Relaxed structures from a DFT study of Mo substituting for Al at the Σ11 (113)[1-10] symmetric tilt grain boundary in L12 Al3Sc

They can include metastable forms and reference structures, such as a clean host or a free molecule. Learned potentials proposed many of the starting structures, and made any amorphous part.

A periodic cell (Al131MoSc44), relaxed in r2SCAN with the first 24 atoms held:
176
Lattice="11.5587 0 0 -2.8897 9.5839 0 0 0 27.6791" pbc="T T T"
Al 4.335 4.705 0
Al 10.114 4.705 0
Sc 1.445 4.833 0
Sc 7.224 4.833 0
Al 0.033 9.565 0
Al 2.856 9.565 0
Al 5.812 9.565 0
Al 8.636 9.565 0
Al -0.01 2.573 1.354
Al 2.9 2.573 1.354
Al 5.769 2.573 1.354
Al 8.679 2.573 1.354
Al 1.445 7.404 1.386
Al 7.224 7.404 1.386
Sc -1.445 7.397 1.471
Sc 4.335 7.397 1.471
Sc -1.445 7.397 26.208
Sc 4.335 7.397 26.208
Al -0.01 2.573 26.325
Al 2.9 2.573 26.325
Al 5.769 2.573 26.325
Al 8.679 2.573 26.325
Al 1.445 7.404 26.293
Al 7.224 7.404 26.293
Sc 4.334 0.412 2.615
Sc 10.114 0.413 2.616
Al 1.446 0.466 2.556
Al 7.225 0.466 2.558
Al 0.01 5.19 2.552
Al 2.883 5.19 2.552
Al 5.789 5.189 2.551
Al 8.662 5.19 2.551
Sc 1.446 3.047 3.832
Al 4.336 3.048 3.808
Sc 7.227 3.048 3.831
Al 10.116 3.048 3.81
Al 0.004 7.846 3.851
Al 2.889 7.846 3.852
Al 5.782 7.845 3.852
Al 8.668 7.846 3.852
Sc -1.443 5.661 5.034
Al 1.446 5.666 5.049
Sc 4.337 5.659 5.037
Al 7.228 5.665 5.048
Al 0.005 0.876 5.069
Al 2.888 0.876 5.069
Al 5.784 0.876 5.068
Al 8.667 0.876 5.07
Al 0.001 3.493 6.304
Al 2.893 3.491 6.298
Al 5.781 3.491 6.298
Al 8.672 3.493 6.305
Al -1.443 8.274 6.313
Sc 1.446 8.282 6.305
Al 4.337 8.277 6.312
Sc 7.227 8.28 6.303
Sc 1.451 1.313 7.54
Al 4.336 1.314 7.532
Sc 7.223 1.313 7.541
Al 10.117 1.313 7.53
Al -0.003 6.097 7.532
Al 2.893 6.095 7.531
Al 5.781 6.092 7.529
Al 8.676 6.095 7.53
Al 1.452 3.923 8.793
Sc 4.336 3.928 8.778
Al 7.221 3.922 8.791
Sc 10.117 3.928 8.803
Al 0.004 8.712 8.772
Al 2.888 8.715 8.769
Al 5.788 8.712 8.766
Al 8.669 8.708 8.77
Al 0.001 1.733 9.988
Al 8.676 1.736 9.987
Al 2.885 1.757 10.009
Al 5.788 1.76 10.005
Al -1.443 6.532 10.033
Sc 1.449 6.539 9.993
Al 4.338 6.536 10.009
Sc 7.224 6.532 9.992
Sc -1.447 9.162 11.219
Sc 4.341 9.17 11.207
Al 0.03 4.385 11.279
Al 8.646 4.385 11.281
Al 1.455 9.106 11.292
Al 7.218 9.09 11.299
Al 2.947 4.415 11.358
Al 5.724 4.418 11.359
Sc 4.338 2.17 12.41
Sc 10.118 2.175 12.37
Al 1.444 2.161 12.452
Al 7.237 2.155 12.457
Al 2.972 6.929 12.498
Al 5.704 6.93 12.5
Al 0.01 7.002 12.486
Al 8.662 6.998 12.487
Sc 1.449 4.748 13.838
Sc 7.221 4.744 13.839
Al -1.444 4.87 13.837
Mo 4.336 4.868 13.838
Al 2.941 9.547 13.839
Al -2.864 9.574 13.84
Al -0.052 9.566 13.838
Al 5.751 9.553 13.837
Al 1.432 2.159 15.221
Al 7.226 2.155 15.221
Al 2.971 6.929 15.179
Al 5.701 6.93 15.176
Al 0.005 7.001 15.19
Al 8.659 6.999 15.189
Sc 4.33 2.17 15.267
Sc 10.106 2.175 15.306
Al 2.942 4.416 16.318
Al 5.72 4.417 16.317
Al 0.026 4.384 16.397
Al 8.64 4.386 16.397
Al 1.451 9.106 16.384
Al 7.213 9.089 16.376
Sc -1.452 9.162 16.457
Sc 4.336 9.17 16.47
Al -1.447 6.531 17.644
Al -0.006 1.733 17.687
Al 8.67 1.735 17.692
Al 2.879 1.757 17.669
Al 5.781 1.76 17.672
Sc 1.445 6.539 17.684
Al 4.333 6.537 17.668
Sc 7.22 6.532 17.685
Al 1.448 3.923 18.885
Sc 4.33 3.929 18.899
Al 7.216 3.923 18.886
Sc 10.113 3.928 18.874
Al -0.002 8.712 18.904
Al 2.882 8.715 18.908
Al 5.782 8.71 18.911
Al 8.664 8.707 18.907
Sc 1.446 1.313 20.137
Al 4.331 1.314 20.146
Sc 7.218 1.314 20.137
Al 10.113 1.313 20.148
Al -0.009 6.097 20.145
Al 2.888 6.094 20.148
Al 5.777 6.092 20.148
Al 8.671 6.094 20.147
Al -0.003 3.493 21.372
Al 2.888 3.492 21.379
Al 5.776 3.491 21.381
Al 8.669 3.493 21.374
Al -1.448 8.274 21.365
Sc 1.441 8.281 21.373
Al 4.332 8.276 21.366
Sc 7.223 8.279 21.375
Al 0.002 0.876 22.609
Al 2.885 0.877 22.61
Al 5.781 0.876 22.61
Al 8.664 0.877 22.61
Sc -1.447 5.661 22.644
Al 1.442 5.666 22.63
Sc 4.332 5.659 22.642
Al 7.224 5.664 22.63
Sc 1.442 3.048 23.846
Sc 7.224 3.048 23.847
Al 0.001 7.847 23.826
Al 2.886 7.845 23.827
Al 5.779 7.846 23.826
Al 8.667 7.846 23.827
Al 4.333 3.047 23.871
Al 10.113 3.048 23.869
Sc 4.334 0.411 25.064
Sc 10.114 0.412 25.063
Al 1.445 0.467 25.123
Al 7.223 0.466 25.122
Al 0.007 5.189 25.126
Al 2.878 5.191 25.127
Al 5.787 5.188 25.128
Al 8.659 5.19 25.127

A periodic cell (Al131MoSc44), relaxed in r2SCAN with the first 24 atoms held:
176
Lattice="11.5587 0 0 -2.8897 9.5839 0 0 0 27.6791" pbc="T T T"
Al 4.335 4.705 0
Al 10.114 4.705 0
Sc 1.445 4.833 0
Sc 7.224 4.833 0
Al 0.033 9.565 0
Al 2.856 9.565 0
Al 5.812 9.565 0
Al 8.636 9.565 0
Al -0.01 2.573 1.354
Al 2.9 2.573 1.354
Al 5.769 2.573 1.354
Al 8.679 2.573 1.354
Al 1.445 7.404 1.386
Al 7.224 7.404 1.386
Sc -1.445 7.397 1.471
Sc 4.335 7.397 1.471
Sc -1.445 7.397 26.208
Sc 4.335 7.397 26.208
Al -0.01 2.573 26.325
Al 2.9 2.573 26.325
Al 5.769 2.573 26.325
Al 8.679 2.573 26.325
Al 1.445 7.404 26.293
Al 7.224 7.404 26.293
Sc 4.334 0.409 2.615
Sc 10.113 0.41 2.614
Al 1.444 0.462 2.562
Al 7.225 0.464 2.56
Al 0.008 5.188 2.555
Al 2.883 5.188 2.554
Al 5.788 5.188 2.554
Al 8.66 5.189 2.554
Sc 1.445 3.043 3.836
Al 4.336 3.044 3.811
Sc 7.224 3.045 3.833
Al 10.113 3.044 3.813
Al 0.002 7.841 3.855
Al 2.886 7.84 3.856
Al 5.784 7.841 3.854
Al 8.666 7.843 3.855
Sc -1.446 5.655 5.043
Sc 4.336 5.652 5.04
Al 0.003 0.871 5.071
Al 2.885 0.869 5.072
Al 5.781 0.87 5.071
Al 8.667 0.871 5.071
Al 1.445 5.66 5.053
Al 7.224 5.659 5.054
Al -0.001 3.483 6.309
Al 2.89 3.481 6.308
Al 5.781 3.483 6.303
Al 8.668 3.486 6.304
Al -1.446 8.268 6.318
Sc 1.442 8.274 6.312
Al 4.335 8.264 6.316
Sc 7.226 8.276 6.312
Sc 1.444 1.3 7.547
Al 4.327 1.304 7.537
Sc 7.225 1.297 7.541
Al 10.12 1.306 7.537
Al -0.003 6.083 7.54
Al 2.891 6.08 7.537
Al 5.777 6.082 7.534
Al 8.67 6.085 7.538
Al 1.445 3.91 8.785
Sc 4.33 3.907 8.795
Al 7.222 3.909 8.788
Sc 10.116 3.91 8.798
Al 0.007 8.714 8.785
Al 2.891 8.69 8.77
Al 5.775 8.69 8.77
Al 8.664 8.713 8.786
Al 5.766 1.721 9.986
Al 8.679 1.726 9.99
Al -1.44 6.506 10.034
Sc 1.446 6.514 10.001
Al 4.327 6.502 10.032
Sc 7.22 6.523 10.003
Al 0.066 1.766 10.08
Al 2.822 1.765 10.077
Sc -1.442 9.133 11.24
Sc 4.331 9.146 11.217
Al 0.082 4.28 11.313
Al 2.811 4.28 11.318
Al 5.771 4.38 11.278
Al 8.67 4.385 11.275
Al 1.456 9.081 11.283
Al 7.213 9.093 11.284
Sc 4.355 2.156 12.378
Al 7.223 2.173 12.424
Sc 10.09 2.175 12.382
Al -0.001 6.973 12.484
Al 2.906 6.959 12.473
Al 5.762 6.986 12.477
Al 8.665 6.998 12.49
Mo 1.444 2.101 12.587
Al 0.018 0.017 13.811
Al 2.867 0.017 13.812
Sc 7.225 4.748 13.831
Al -1.449 4.896 13.843
Al 4.337 4.886 13.832
Al 2.93 9.576 13.844
Al 5.738 9.577 13.842
Sc 1.444 4.749 13.881
Al 7.223 2.174 15.199
Al -0.007 7.033 15.185
Al 2.891 7.022 15.188
Al 5.772 7.012 15.182
Al 8.676 7.023 15.179
Al 1.443 2.228 15.255
Sc 4.307 2.209 15.286
Sc 10.138 2.206 15.289
Al 0.008 4.412 16.42
Al 2.88 4.417 16.417
Al 5.793 4.398 16.387
Al 8.655 4.395 16.392
Al 1.438 9.144 16.381
Al 7.228 9.137 16.374
Sc -1.449 9.174 16.478
Sc 4.334 9.179 16.459
Al 4.335 6.547 17.645
Al 0.001 1.762 17.682
Al 2.887 1.758 17.681
Al 5.775 1.755 17.671
Al 8.671 1.756 17.673
Al -1.446 6.549 17.652
Sc 1.442 6.565 17.675
Sc 7.226 6.554 17.666
Al 1.444 3.939 18.896
Sc 4.338 3.939 18.883
Al 7.224 3.933 18.881
Sc 10.108 3.939 18.886
Al 0 8.725 18.905
Al 2.886 8.723 18.906
Al 5.781 8.72 18.904
Al 8.666 8.723 18.905
Sc 1.445 1.319 20.136
Sc 7.224 1.318 20.132
Al -0.002 6.105 20.147
Al 2.892 6.107 20.146
Al 5.777 6.106 20.141
Al 8.668 6.104 20.143
Al 4.335 1.325 20.15
Al 10.113 1.324 20.151
Al -0.002 3.499 21.373
Al 2.891 3.5 21.372
Al 5.779 3.5 21.371
Al 8.669 3.499 21.373
Al -1.446 8.281 21.367
Sc 1.443 8.289 21.37
Al 4.335 8.28 21.362
Sc 7.224 8.287 21.368
Al 0.002 0.879 22.609
Al 2.886 0.88 22.609
Al 5.783 0.88 22.607
Al 8.666 0.88 22.608
Sc -1.446 5.664 22.64
Al 1.444 5.673 22.628
Sc 4.335 5.665 22.638
Al 7.224 5.672 22.627
Sc 1.445 3.051 23.841
Sc 7.224 3.052 23.841
Al 0.001 7.848 23.826
Al 2.888 7.848 23.825
Al 5.781 7.849 23.824
Al 8.667 7.848 23.825
Al 4.335 3.052 23.869
Al 10.112 3.051 23.869
Sc 4.335 0.413 25.062
Sc 10.114 0.413 25.062
Al 1.445 0.467 25.121
Al 7.224 0.468 25.12
Al 0.007 5.19 25.125
Al 2.881 5.192 25.125
Al 5.788 5.191 25.124
Al 8.66 5.192 25.126

A periodic cell (Al131MoSc44), relaxed in r2SCAN with the first 24 atoms held:
176
Lattice="11.5587 0 0 -2.8897 9.5839 0 0 0 27.6791" pbc="T T T"
Al 4.335 4.705 0
Al 10.114 4.705 0
Sc 1.445 4.833 0
Sc 7.224 4.833 0
Al 0.033 9.565 0
Al 2.856 9.565 0
Al 5.812 9.565 0
Al 8.636 9.565 0
Al -0.01 2.573 1.354
Al 2.9 2.573 1.354
Al 5.769 2.573 1.354
Al 8.679 2.573 1.354
Al 1.445 7.404 1.386
Al 7.224 7.404 1.386
Sc -1.445 7.397 1.471
Sc 4.335 7.397 1.471
Sc -1.445 7.397 26.208
Sc 4.335 7.397 26.208
Al -0.01 2.573 26.325
Al 2.9 2.573 26.325
Al 5.769 2.573 26.325
Al 8.679 2.573 26.325
Al 1.445 7.404 26.293
Al 7.224 7.404 26.293
Sc 4.332 0.414 2.615
Sc 10.115 0.413 2.614
Al 1.445 0.466 2.563
Al 7.223 0.469 2.561
Al 0.009 5.193 2.557
Al 2.881 5.193 2.551
Al 5.788 5.192 2.552
Al 8.661 5.193 2.558
Sc 1.448 3.054 3.839
Al 4.335 3.053 3.81
Sc 7.222 3.055 3.84
Al 10.115 3.05 3.812
Al 0.002 7.847 3.853
Al 2.886 7.847 3.854
Al 5.784 7.845 3.853
Al 8.668 7.847 3.852
Sc -1.443 5.663 5.046
Sc 4.335 5.666 5.035
Al 0.004 0.875 5.067
Al 2.887 0.876 5.071
Al 5.781 0.876 5.069
Al 8.666 0.876 5.069
Al 1.45 5.67 5.062
Al 7.22 5.67 5.06
Al -0.004 3.485 6.306
Al 2.89 3.508 6.314
Al 5.779 3.513 6.312
Al 8.676 3.49 6.304
Al -1.444 8.274 6.313
Sc 1.447 8.279 6.307
Al 4.335 8.281 6.306
Sc 7.224 8.28 6.305
Sc 1.446 1.306 7.537
Al 4.339 1.302 7.53
Sc 7.223 1.314 7.529
Al 10.11 1.304 7.529
Al 0.011 6.09 7.532
Al 8.656 6.089 7.532
Al 2.956 6.132 7.622
Al 5.714 6.133 7.622
Al 1.439 3.912 8.791
Sc 4.334 3.904 8.8
Al 7.23 3.915 8.791
Sc 10.113 3.923 8.8
Al 2.949 8.637 8.793
Al 5.72 8.64 8.792
Al 0.014 8.717 8.772
Al 8.655 8.718 8.773
Al 0.002 1.739 9.987
Al 2.879 1.749 10.001
Al 5.78 1.733 9.987
Al 8.677 1.724 9.975
Al -1.446 6.533 10.037
Sc 1.414 6.533 10.01
Sc 7.253 6.534 10.011
Mo 4.333 6.542 10.079
Sc -1.445 9.173 11.228
Sc 4.336 9.198 11.245
Al 0.017 4.383 11.292
Al 2.925 4.442 11.275
Al 5.742 4.447 11.276
Al 8.652 4.387 11.293
Al 1.439 9.12 11.289
Al 7.231 9.125 11.284
Al 1.447 2.188 12.442
Sc 4.335 2.172 12.383
Al 7.223 2.203 12.443
Sc 10.115 2.187 12.371
Al 2.91 6.974 12.427
Al 5.758 6.979 12.426
Al 0.012 7.01 12.501
Al 8.655 7.012 12.499
Al 0.039 0.013 13.845
Al 2.845 0.008 13.846
Al 5.807 0.003 13.834
Al 8.642 0.009 13.832
Al -1.446 4.869 13.849
Sc 1.435 4.74 13.853
Sc 7.232 4.748 13.854
Al 4.333 4.848 13.866
Al 1.441 2.166 15.214
Al 7.218 2.168 15.214
Al -0.016 7.004 15.196
Al 2.9 7.002 15.157
Al 5.763 7.002 15.157
Al 8.684 7.006 15.195
Sc 4.331 2.163 15.319
Sc 10.107 2.181 15.311
Al 0.009 4.385 16.394
Al 2.888 4.386 16.391
Al 5.777 4.386 16.39
Al 8.657 4.388 16.394
Al 1.443 9.107 16.395
Al 7.222 9.112 16.387
Sc -1.446 9.168 16.465
Sc 4.332 9.164 16.45
Al 4.333 6.528 17.636
Al -0.003 1.734 17.693
Al 2.884 1.736 17.694
Al 5.782 1.735 17.692
Al 8.664 1.733 17.691
Al -1.446 6.53 17.652
Sc 1.447 6.529 17.668
Sc 7.219 6.532 17.666
Al 1.443 3.917 18.893
Sc 4.333 3.922 18.883
Al 7.222 3.917 18.891
Sc 10.112 3.921 18.877
Al 0.001 8.702 18.91
Al 2.887 8.702 18.903
Al 5.779 8.703 18.902
Al 8.663 8.704 18.908
Sc 1.444 1.301 20.145
Sc 7.222 1.301 20.142
Al -0.004 6.088 20.144
Al 2.89 6.088 20.143
Al 5.775 6.088 20.141
Al 8.67 6.089 20.144
Al 4.334 1.309 20.155
Al 10.112 1.309 20.151
Al -0.003 3.489 21.374
Al 2.889 3.488 21.376
Al 5.778 3.489 21.375
Al 8.669 3.489 21.374
Al -1.447 8.266 21.364
Sc 1.445 8.274 21.372
Al 4.333 8.266 21.365
Sc 7.222 8.274 21.371
Al 0.002 0.872 22.61
Al 2.887 0.873 22.61
Al 5.782 0.871 22.609
Al 8.665 0.871 22.609
Sc -1.446 5.656 22.64
Al 1.443 5.661 22.627
Sc 4.333 5.657 22.64
Al 7.224 5.663 22.628
Sc 1.444 3.046 23.844
Sc 7.224 3.045 23.844
Al 0.002 7.842 23.826
Al 2.887 7.841 23.827
Al 5.782 7.841 23.826
Al 8.665 7.841 23.826
Al 4.333 3.046 23.869
Al 10.114 3.046 23.869
Sc 4.335 0.41 25.063
Sc 10.114 0.411 25.064
Al 1.445 0.467 25.125
Al 7.224 0.465 25.123
Al 0.009 5.188 25.125
Al 2.88 5.189 25.127
Al 5.787 5.188 25.126
Al 8.66 5.19 25.126

A periodic cell (Al131MoSc44), relaxed in r2SCAN with the first 24 atoms held:
176
Lattice="11.5587 0 0 -2.8897 9.5839 0 0 0 27.6791" pbc="T T T"
Al 4.335 4.705 0
Al 10.114 4.705 0
Sc 1.445 4.833 0
Sc 7.224 4.833 0
Al 0.033 9.565 0
Al 2.856 9.565 0
Al 5.812 9.565 0
Al 8.636 9.565 0
Al -0.01 2.573 1.354
Al 2.9 2.573 1.354
Al 5.769 2.573 1.354
Al 8.679 2.573 1.354
Al 1.445 7.404 1.386
Al 7.224 7.404 1.386
Sc -1.445 7.397 1.471
Sc 4.335 7.397 1.471
Sc -1.445 7.397 26.208
Sc 4.335 7.397 26.208
Al -0.01 2.573 26.325
Al 2.9 2.573 26.325
Al 5.769 2.573 26.325
Al 8.679 2.573 26.325
Al 1.445 7.404 26.293
Al 7.224 7.404 26.293
Sc 4.329 0.412 2.614
Sc 10.109 0.412 2.616
Al 1.44 0.465 2.561
Al 7.219 0.466 2.557
Al 0.006 5.19 2.554
Al 2.879 5.191 2.556
Al 5.783 5.19 2.558
Al 8.659 5.191 2.555
Sc 1.44 3.049 3.837
Al 4.331 3.05 3.812
Sc 7.221 3.047 3.833
Al 10.11 3.048 3.811
Al -0.002 7.843 3.852
Al 2.883 7.845 3.852
Al 5.778 7.842 3.853
Al 8.66 7.845 3.855
Sc -1.451 5.66 5.04
Al 1.438 5.669 5.048
Sc 4.328 5.661 5.048
Al -0.006 0.874 5.07
Al 2.879 0.875 5.071
Al 5.773 0.878 5.064
Al 8.658 0.874 5.07
Al 7.218 5.665 5.056
Al -0.012 3.491 6.308
Al 2.883 3.491 6.307
Al 5.769 3.491 6.303
Al 8.659 3.493 6.304
Al -1.455 8.273 6.316
Sc 1.436 8.28 6.304
Al 4.324 8.278 6.309
Sc 7.213 8.278 6.314
Sc 1.431 1.309 7.54
Al 4.323 1.317 7.517
Sc 7.209 1.306 7.532
Al 10.096 1.315 7.532
Al -0.016 6.095 7.53
Al 2.891 6.097 7.54
Al 5.766 6.092 7.545
Al 8.659 6.091 7.535
Al 1.437 3.917 8.802
Sc 4.321 3.923 8.799
Al 7.21 3.92 8.789
Sc 10.101 3.932 8.802
Al -0.012 8.727 8.78
Al 2.871 8.721 8.755
Al 5.757 8.699 8.781
Al 8.645 8.713 8.78
Al -0.031 1.737 9.986
Al 2.868 1.743 9.991
Al 5.75 1.737 9.988
Al 8.651 1.739 9.987
Al -1.462 6.543 10.041
Sc 1.423 6.546 9.965
Sc 7.212 6.532 10.013
Al 4.282 6.537 10.126
Sc -1.488 9.186 11.22
Sc 4.3 9.173 11.228
Al -0.006 4.403 11.285
Al 5.778 4.38 11.28
Al 8.644 4.392 11.287
Al 2.889 4.479 11.336
Al 1.434 9.086 11.318
Al 7.191 9.102 11.308
Al 1.429 2.197 12.43
Sc 4.306 2.195 12.36
Sc 10.093 2.187 12.376
Al 7.191 2.172 12.461
Al 0.024 7.005 12.47
Mo 2.79 7.011 12.507
Al 5.627 6.98 12.489
Al 8.664 7.009 12.496
Al 4.291 4.951 13.749
Al 0.027 0.024 13.844
Al 2.839 0.013 13.818
Al 8.633 0.012 13.842
Sc 7.222 4.752 13.835
Al -1.448 4.891 13.835
Al 2.871 9.518 13.801
Sc 1.44 4.74 13.864
Al 2.902 7.01 15.142
Al 1.456 2.167 15.216
Al 7.235 2.171 15.206
Al 0.024 7.012 15.176
Al 5.812 7.028 15.178
Al 8.688 7.009 15.197
Sc 4.351 2.189 15.28
Sc 10.128 2.205 15.314
Al 0.022 4.399 16.398
Al 2.898 4.388 16.398
Al 5.78 4.41 16.373
Al 8.664 4.401 16.39
Al 1.467 9.125 16.403
Al 7.241 9.126 16.406
Sc -1.423 9.168 16.444
Sc 4.346 9.181 16.461
Al -1.434 6.54 17.645
Al 4.344 6.538 17.609
Al 0.018 1.742 17.688
Al 2.906 1.742 17.677
Al 5.79 1.747 17.684
Al 8.678 1.745 17.688
Sc 1.458 6.539 17.677
Sc 7.235 6.538 17.683
Al 1.46 3.922 18.89
Sc 4.348 3.931 18.88
Al 7.233 3.922 18.889
Sc 10.126 3.928 18.875
Al 0.016 8.712 18.903
Al 2.897 8.714 18.906
Al 5.79 8.709 18.904
Al 8.679 8.714 18.902
Sc 1.457 1.308 20.14
Al 4.346 1.314 20.148
Sc 7.236 1.308 20.142
Al 10.127 1.314 20.149
Al 0.01 6.093 20.144
Al 2.902 6.096 20.142
Al 5.788 6.093 20.144
Al 8.684 6.095 20.144
Al 0.006 3.491 21.373
Al 2.899 3.491 21.372
Al 5.786 3.49 21.374
Al 8.678 3.493 21.373
Al -1.437 8.273 21.366
Sc 1.452 8.279 21.372
Al 4.342 8.273 21.365
Sc 7.232 8.278 21.369
Al 0.01 0.873 22.608
Al 2.894 0.875 22.608
Al 5.789 0.874 22.609
Al 8.674 0.874 22.608
Sc -1.438 5.66 22.637
Al 1.452 5.665 22.627
Sc 4.34 5.658 22.637
Al 7.23 5.664 22.626
Sc 1.449 3.047 23.843
Sc 7.229 3.046 23.844
Al 0.006 7.844 23.826
Al 2.892 7.844 23.826
Al 5.786 7.843 23.826
Al 8.671 7.843 23.826
Al 4.339 3.047 23.868
Al 10.119 3.049 23.868
Sc 4.338 0.411 25.063
Sc 10.117 0.411 25.062
Al 1.447 0.465 25.121
Al 7.227 0.465 25.12
Al 0.011 5.188 25.123
Al 2.883 5.19 25.123
Al 5.79 5.189 25.123
Al 8.663 5.19 25.124

A periodic cell (Al131MoSc44), relaxed in r2SCAN with the first 24 atoms held:
176
Lattice="11.5587 0 0 -2.8897 9.5839 0 0 0 27.6791" pbc="T T T"
Al 4.335 4.705 0
Al 10.114 4.705 0
Sc 1.445 4.833 0
Sc 7.224 4.833 0
Al 0.033 9.565 0
Al 2.856 9.565 0
Al 5.812 9.565 0
Al 8.636 9.565 0
Al -0.01 2.573 1.354
Al 2.9 2.573 1.354
Al 5.769 2.573 1.354
Al 8.679 2.573 1.354
Al 1.445 7.404 1.386
Al 7.224 7.404 1.386
Sc -1.445 7.397 1.471
Sc 4.335 7.397 1.471
Sc -1.445 7.397 26.208
Sc 4.335 7.397 26.208
Al -0.01 2.573 26.325
Al 2.9 2.573 26.325
Al 5.769 2.573 26.325
Al 8.679 2.573 26.325
Al 1.445 7.404 26.293
Al 7.224 7.404 26.293
Sc 4.334 0.414 2.614
Sc 10.114 0.413 2.615
Al 1.446 0.466 2.559
Al 7.224 0.466 2.561
Al 0.008 5.192 2.558
Al 2.883 5.191 2.558
Al 5.789 5.192 2.557
Al 8.661 5.193 2.557
Sc 1.447 3.05 3.836
Al 4.335 3.052 3.815
Sc 7.225 3.051 3.838
Al 10.114 3.053 3.812
Al 0.003 7.849 3.856
Al 2.887 7.849 3.856
Al 5.783 7.849 3.854
Al 8.666 7.849 3.854
Sc -1.447 5.67 5.048
Sc 4.339 5.67 5.049
Al 0.003 0.878 5.071
Al 2.89 0.879 5.069
Al 5.779 0.881 5.069
Al 8.667 0.88 5.072
Al 1.446 5.671 5.053
Al 7.225 5.673 5.054
Al -0.002 3.495 6.306
Al 2.894 3.495 6.304
Al 5.778 3.497 6.307
Al 8.671 3.497 6.309
Al -1.449 8.281 6.323
Sc 1.446 8.286 6.314
Al 4.341 8.28 6.325
Sc 7.224 8.289 6.312
Sc 1.446 1.311 7.532
Al 4.335 1.319 7.526
Sc 7.226 1.31 7.533
Al 10.115 1.326 7.524
Al 0.002 6.096 7.535
Al 2.888 6.092 7.537
Al 5.78 6.111 7.549
Al 8.671 6.116 7.547
Al 1.441 3.911 8.791
Sc 4.335 3.93 8.802
Al 7.23 3.913 8.795
Sc 10.113 3.939 8.794
Al -0.01 8.712 8.775
Al 2.9 8.713 8.776
Al 5.847 8.758 8.861
Al 8.605 8.757 8.86
Al -0.057 1.677 10.011
Al 2.878 1.747 9.983
Al 5.795 1.748 9.982
Al 8.729 1.674 10.01
Al -1.439 6.532 10.039
Sc 1.443 6.529 10.002
Al 4.331 6.532 10.042
Sc 7.226 6.531 10.014
Sc -1.42 9.169 11.237
Sc 4.311 9.172 11.234
Al 0.018 4.375 11.269
Al 2.887 4.396 11.284
Al 5.774 4.412 11.304
Al 8.661 4.39 11.289
Al 1.446 9.114 11.272
Mo 7.223 9.147 11.349
Al 1.467 2.196 12.431
Sc 4.338 2.187 12.368
Al 7.212 2.193 12.434
Sc 10.119 2.212 12.419
Al -0.015 6.996 12.485
Al 2.906 6.995 12.487
Al 5.814 7.047 12.476
Al 8.636 7.047 12.476
Al 2.851 0.02 13.833
Al 5.814 0.019 13.836
Sc 1.443 4.75 13.832
Al -1.451 4.899 13.84
Al 4.339 4.886 13.834
Al 5.78 9.568 13.803
Al 8.669 9.569 13.802
Sc 7.225 4.72 13.853
Al 1.432 2.167 15.195
Al 7.225 2.161 15.2
Al -0.004 6.998 15.19
Al 2.893 6.996 15.191
Al 5.767 6.974 15.196
Al 8.676 6.976 15.198
Sc 4.328 2.181 15.312
Sc 10.108 2.188 15.336
Al 0.008 4.386 16.393
Al 2.874 4.384 16.389
Al 5.785 4.382 16.388
Al 8.661 4.387 16.396
Al 1.443 9.107 16.389
Al 7.222 9.11 16.382
Sc -1.455 9.164 16.43
Sc 4.341 9.164 16.434
Al -1.444 6.533 17.645
Al 4.331 6.529 17.642
Al 0.003 1.733 17.689
Al 2.882 1.73 17.686
Al 5.779 1.727 17.688
Al 8.664 1.728 17.693
Sc 1.443 6.527 17.677
Sc 7.223 6.524 17.684
Al 1.443 3.913 18.886
Sc 4.334 3.918 18.871
Al 7.223 3.913 18.891
Sc 10.111 3.92 18.876
Al -0.001 8.704 18.897
Al 2.886 8.704 18.896
Al 5.779 8.703 18.901
Al 8.667 8.704 18.901
Sc 1.444 1.3 20.142
Al 4.333 1.307 20.143
Sc 7.224 1.298 20.142
Al 10.113 1.308 20.15
Al -0.002 6.087 20.141
Al 2.889 6.085 20.141
Al 5.777 6.085 20.142
Al 8.669 6.087 20.143
Al -0.002 3.486 21.372
Al 2.891 3.486 21.371
Al 5.777 3.486 21.371
Al 8.669 3.485 21.373
Al -1.445 8.266 21.361
Sc 1.444 8.272 21.368
Al 4.333 8.265 21.361
Sc 7.223 8.273 21.368
Al 0.002 0.869 22.608
Al 2.887 0.869 22.607
Al 5.782 0.869 22.607
Al 8.667 0.87 22.608
Sc -1.445 5.655 22.634
Al 1.445 5.661 22.628
Sc 4.333 5.655 22.635
Al 7.224 5.661 22.628
Sc 1.445 3.043 23.841
Sc 7.224 3.043 23.843
Al 0.002 7.84 23.825
Al 2.887 7.839 23.825
Al 5.782 7.84 23.824
Al 8.666 7.839 23.825
Al 4.334 3.046 23.867
Al 10.113 3.046 23.867
Sc 4.334 0.41 25.06
Sc 10.114 0.41 25.061
Al 1.445 0.464 25.12
Al 7.225 0.464 25.12
Al 0.008 5.187 25.123
Al 2.88 5.189 25.124
Al 5.787 5.188 25.123
Al 8.66 5.189 25.124
